Calculated properties

| Formula | Space group | Case | lab value | Functional | Remark | Result |
|---|---|---|---|---|---|---|
| tristrontium diphosphide (Sr₃P₂) | P3̄m1, no. 164 | (101̄0) face, t_film = 4.4 Å | - | HISS+SOC | - | WF 2.7 eV |
| La₂Ir₃AgGa₄ | P4̄m2, no. 115 | V_Ga⁰ defect (site 2 of 3), 30-site supercell, all Δμ = 0 relative to the elemental phases | - | DFT (PBEsol) | - | E_form 2.1 eV |
| MnPd₄Cu₂Ni₂ | Imm2, no. 44 | - | - | HSE06 hybrid DFT | doubtful: it includes the strain energy of another functional's geometry | enthalpy of formation -0.3 eV/atom |
| HfZrCu₃ | Cmcm, no. 63 | (001) face, t_film = 8.4 Å | - | r2SCAN meta-GGA | - | WF 4.0 eV |
| Ta₃Ru₄Al | P4/mmm, no. 123 | - | - | DFT (PBEsol) | - | density of states within about 0.2 eV of the Fermi energy 0.643 states/eV per atom; isotropic shear modulus μ (Hill approximation) 100.9 GPa; E_VRH 267.6 GPa; C11 420.5 GPa; C12 161.8 GPa; C13 197.8 GPa |
| CoAu₂AgIn | P3m1, no. 156 | - | - | r2SCAN meta-GGA | - | enthalpy of formation 0.1 eV/atom |
| Y₂ZrInO | P4/mmm, no. 123 | Zr_Y⁰ defect, cell size N_atoms = 30 | - | DFT (PBEsol) | - | density of states within about 0.4 eV of the Fermi energy 0.712 states/eV per atom |
| Ga2MnWO8 | Cmmm | - | - | DFT (PBEsol) | without LO-TO splitting | highest-frequency Γ mode without LO–TO splitting 852 1/cm |
| titanium(IV) selenide (TiSe₂) | - | As_Se defect in a sheet, 1/24 substitution | - | r2SCAN meta-GGA | - | substitutional energy 1.8 eV |
| HfSnTe4 | Cmc21 | Bi substituting for Te (site 4 of 4), 1 in 24 | - | r2SCAN+D3(BJ) | - | substitutional energy 0.9 eV |
| delta′-dititanium nitride | - | (101) face, t_film = 11.2 Å | - | PET-MAD-S 1.6 (machine-learned potential) | - | surface energy γ 2.6 J/m² |
| Sc₃Ir₂CoSn₃ | P6̄2m, no. 189 | Sn_Ir⁰ defect, 27-site supercell, all Δμ = 0 relative to the elemental phases | - | r2SCAN meta-GGA | - | E_form 1.5 eV |
| ScNiSn | P6̄2m, no. 189 | - | - | r2SCAN+rVV10 | - | density of states within about 0.2 eV of the Fermi energy 0.327 states/eV per atom |
| Zr₆C₃N₂ | C2/m, no. 12 | (110) face, t_film = 4.7 Å | - | r2SCAN meta-GGA | - | WF 3.0 eV |
| Fe₂Al | I4₁/amd, no. 141 | (110) face, t_film = 5.0 Å | - | HISS | - | WF 4.0 eV |
| Ba2Ca2PBiO | I4mm | Sr substituting for Ba (6-fold site), 1 in 10 | - | DFT (PBEsol) | - | substitutional energy 0.0 eV |
| MgCd2Hg2S5 | Imm2 | - | - | DFT (PBEsol) | - | directionally averaged hole effective mass (harmonic mean) 0.255 mₑ; isotropic shear modulus μ (Hill approximation) 16.90 GPa; E_VRH 46.34 GPa; ν (Hill average) 0.371; v_L (polycrystal) 3.876 km s⁻¹ |
| MgCoAs | Pnma, no. 62 | (110) face, t_film = 10.1 Å | - | r2SCAN meta-GGA | doubtful | density of states within about 0.2 eV of the Fermi energy 0.357 states/eV per atom; spin polarization near the Fermi level 1.91 %; maximum spin magnetic moment on a single atom 1.588 Bohr magnetons |
| Ga3Al5N7As | Cm | neutral N vacancy (site 6 of 7), 32-atom cell | - | mBEEF | - | density of states within about 0.4 eV of the Fermi energy 0.085 states/eV per atom |
| Au₄Al | P2₁3, no. 198 | (001) face, t_film = 3.5 Å | - | N12 | doubtful | density of states within about 0.2 eV of the Fermi energy 0.305 states/eV per atom |
| Zr3TaC2N2 | R-3m | - | - | DFT (PBEsol) | without LO-TO splitting | highest-frequency Γ mode without LO–TO splitting 657 1/cm |
| YAg₆Al₄ | P6̄m2, no. 187 | Zn_Ag defect (4-fold site), 1/18 substitution | - | BEEF-vdW | - | density of states within about 0.4 eV of the Fermi energy 0.315 states/eV per atom |
| zirconium orthogermanate (ZrGeO₄) | C2/c, no. 15 | Bi_Ge defect, 1/4 substitution | - | r2SCAN meta-GGA | - | total spin magnetic moment of the cell 1 Bohr magnetons; maximum spin magnetic moment on a single atom 0.184 Bohr magnetons |
| Cs2PdTeO6 | P-3m1 | - | - | r2SCAN meta-GGA | - | cell length a 6.442 Å; c 5.350 Å |
| Pb₅S₂I₆ | C2/m, no. 12 | 2D slab, 3 monolayers | - | r2SCAN meta-GGA | - | EA 3.9 eV |
| potassium trichloride (KCl₃) | P1̄, no. 2 | (001) face, t_film = 15.2 Å | - | r2SCAN meta-GGA | - | ionization potential 7.3 eV |
| 2H-ScCuO2 | P63/mmc | - | ScCuO2 (phase not stated): optical gap = 3.3 eV | DD-r2SCANH | - | calculated largest gap near E_F 4.019 eV; calculated HOMO-LUMO gap 4.019 eV |
| RhCu₇ | Fm3̄m, no. 225 | Cu_Rh⁰ defect, supercell of 32 atoms, under rhodium-rich conditions | - | DFT (PBEsol) | - | E_form -0.1 eV |
| SbGaS₂Te | Cc, no. 9 | I_Te defect, 1/6 substitution | - | HSE06 hybrid DFT | doubtful: it includes the strain energy of another functional's geometry | substitutional energy 0.1 eV |
| InGa₅AlSb₇ | Cm, no. 8 | V_Sb⁰ defect (site 7 of 7), 28-site supercell, all Δμ = 0 relative to the elemental phases | - | HSE06 hybrid DFT | doubtful: it includes the strain energy of another functional's geometry | E_form 3.3 eV |
| Al₃PAs₂ | C2/m, no. 12 | - | - | DFT-LDA | - | calculated band gap 0.0 eV |
| Ba6Au3Cu9Zn2As10 | C2 | close pair | - | HSE06 hybrid DFT | - | density of states within about 0.4 eV of the Fermi energy 0.232 states/eV per atom |